Calculated properties

SevenNet-l3i5 (machine-learned potential) gives the point defect Hf(Zr) in YZrN₂ [R3̄m, No. 166] (substituted fraction x = 1/7) a substitution energy of -0.25 eV.
DFT-HSE06 predicts that the point defect Be(Al) in B2 ruthenium aluminide [Pm3̄m, No. 221] (Be doping level: 3.7%) has a N(E) within ~0.4 eV of EF of 0.650 states/eV per atom.
DFT-PBEsol predicts that the (101̄1) face of Hf₂Zr₃N₄ [P3̄m1, No. 164] (10.9-Å-thick slab) has an E_vac − EF of 3.48 eV.
DFT-r2SCAN gives the (100) surface of AgCu2Al4 [I4mm] (5.5 Å film) (remark: doubtful: the cells may differ in a second way, such as a distortion that only some of them made, so their differences needn't come from the stated change) an E_vac − EF of 4.00 eV.
vdW-DF predicts that the point defect Vac(Lu)⁰ (8-fold site) in Lu₅Si₃ [P6₃/mcm, No. 193] (32-atom supercell, Lu-rich conditions) (remark: doubtful: it includes the strain energy of another functional's geometry) has a defect formation enthalpy ΔHf of 1.75 eV.
DFT-r2SCAN predicts that NiMn [P2/m] (remark: doubtful: it relaxed to a cell whose proportions differ from the given one's by over 8%) has a total magnetic moment per atom of 2.24 Bohr magnetons per atom.
EAM (force field) gives Fe₂Co₃Ni₂ [C2/m, No. 12] a compression modulus of 159 GPa.
DFT (LDA) predicts that the point defect Ge(Sb) (site 2 of 2) in GaAl₃P₂Sb₂ [Cm, No. 8] (substituted fraction x = 1/12) (remark: doubtful: it includes the strain energy of another functional's geometry) has a substitution energy of 0.61 eV.
DFT-PBEsol predicts that a neutral Sn vacancy (next to 4 S and 2 Se) in VSn3S6Se2 [Cm] (24-atom cell) has a N(E) within ~0.4 eV of EF of 0.193 states/eV per atom, a net μ_spin per cell of 0.000 Bohr magnetons and a maximum atom-resolved spin moment of 0.000 Bohr magnetons.
DFT-PBEsol predicts that the point defect Zn(As)⁰ in GdZnAsO [P4/nmm, No. 129] (32 atoms per supercell) (remark: doubtful) has a net μ_spin per cell of 55.89 Bohr magnetons and a maximum atom-resolved spin moment of 6.834 Bohr magnetons.
DFT-HSE06 gives the (100) face of indium sulphide (In₂S₃) [Imm2, No. 44] (11.8-Å-thick slab) a γ_surf of 0.35 J m-2.
LAK gives the point defect K(Sr) in SrMg₆Ag₂ [P4/mmm, No. 123] (substituted fraction x = 1/4) a N(E) within ~0.4 eV of EF of 0.372 states/eV per atom.
DFT-r2SCAN gives the point defect Vac(Zr)⁰ (site 1 of 3) in Zr₅Cu₃ [P4/mmm, No. 123] (32 atoms per supercell) a mean radial displacement of the defect's first coordination shell (positive outward) of -0.392 Å and a maximum atomic displacement in the host lattice of 0.392 Å.
DFT-PBEsol gives Na substituting for Ca in CaCuF5 [P-1] (1 in 4) (remark: not the ground state) an average distance from the dopant site to its 7 nearest neighbors of 2.383 Å.
DFT-PBEsol predicts that W₂Mo₂Co [P1, No. 1] has a calculated electronic band gap of 0.00 eV.
DFT (LDA) gives the (100) surface of Rb2CdCl2Br2 [I4/mmm] (10.4 Å film) a calculated direct band gap of 2.813 eV.
DFT-PBEsol gives Al₇P₅As₂ [R3m, No. 160] a calculated largest gap near EF of 1.099 eV and a calculated energy separation between the highest filled and lowest empty states of 1.099 eV.
optB86b-vdW predicts that the point defect Au(Pt) (site 3 of 4) in Mg₂RuPt₉ [P4/mmm, No. 123] (substituted fraction x = 1/18) (remark: doubtful: it includes the strain energy of another functional's geometry) has a substitution energy of 0.34 eV.
DFT-r2SCAN predicts that the point defect Vac(Al)⁰ (5-fold site) in Ba₂Au₂Al₆Si₃ [I4mm, No. 107] (26 atoms per supercell) has a mean radial displacement of the defect's first coordination shell (positive outward) of -0.009 Å and a maximum atomic displacement in the host lattice of 0.184 Å.
HSE03 gives a (001)-oriented film of Ba₃Au₂Ge₄ (approximately 9 Å thick, indexed in the ordered unit cell, with La on the outermost Ba sites) a N(E) within ~0.2 eV of EF of 0.645 states/eV per atom.
DFT-r2SCAN gives the point defect As(Co) in fluorite-type cobalt disilicide (substituted fraction x = 1/8) a substitution energy of 2.70 eV.
DD-r2SCANH predicts that Te substituting for Cl (site 1 of 2) in Rb4Cl3Br [I4/mmm] (1 in 15) (remark: doubtful: differences from other cells or methods may come from unequal k-meshes, smearings or other settings) has a maximum atom-resolved spin moment of 0.588 Bohr magnetons.
vdW-DF2 predicts that the (112̄0) face of ZrCuSn [P6̄m2, No. 187] (4.4-Å-thick slab) (remark: doubtful: it includes the strain energy of another functional's geometry) has a γ_surf of 0.91 J m-2.
DFT-r2SCAN gives the (0001) surface of Ca4Au2Ge [R-3m] (16.5 Å film) an average nearest-neighbor distance of 3.084 Å, a geometric slab thickness excluding atomic radii of 14.54 Å and a minimum nearest-neighbour distance of 3.072 Å.
DD-r2SCANH predicts that the point defect Luᵢ⁰ in lutetium trifluoride (LuF₃) [Pm3̄m, No. 221] (32 atoms per supercell) (remark: doubtful: the result may have an error that comes from the set-up or the analysis) has a maximum atom-resolved spin moment of 0.121 Bohr magnetons.
DFT-PBEsol gives BaAu3Bi3 [P63/m] an atomic volume of 27.5 Å³/atom.
DFT-HSE06 gives the point defect Cu(Zn) (next to 4 Ca and 4 Sr) in SrCa₃Zn₂ [P4mm, No. 99] (substituted fraction x = 1/8) a N(E) within ~0.4 eV of EF of 0.705 states/eV per atom.
DFT-HSE06 gives Nb₄Mn₄Ni₄Al₃Ga [P4̄3m, No. 215] a calculated electronic band gap of 0.00 eV.
DFT-PBEsol gives the (100) surface of Zr2ZnAl [I4/mmm] (10.7 Å film) a N(E) within ~0.2 eV of EF of 0.982 states/eV per atom.
DFT-PBEsol gives TaNb8 [I4/mmm] a N(E) within ~0.4 eV of EF of 1.386 states/eV per atom.
MACE-MPA-0 (machine-learned potential) gives PbGe3Se3Te [Cm] (remark: doubtful: this method may have relaxed the cell to another structure than the given one) an atomic volume of 26.4 Å³/atom.
DFT (LDA) predicts that CuSbSnS₄ [Imma, No. 74] has a N(E) within ~0.4 eV of EF of 0.265 states/eV per atom.